Computed values

According to r2SCAN+rVV10, the band of the antisymmetric Hf-O stretch of O bonded to three Hf (mixed with the skeletal bend at Hf bonded to six O; skeletal bend at Hf bonded to seven O; the higher in wavenumber of 2 such; one mode per cell) at the reacting site before the step O-H* + O-HfCl3* → (O)2HfCl2* + HCl (earlier: HfCl4 binds at O-H and loses Cl as HCl; one surface proton had also moved) on (001) facet of monoclinic HfO<sub>2</sub> hydroxylated to 7.6 bridging OH sites per nm² (supercell cross-section 1.1 nm²) (remark: such values missed their lab check in r2SCAN+rVV10) has a harmonic wavenumber of 639 cm-1 and a harmonic wavenumber with D in place of H of 651 cm-1.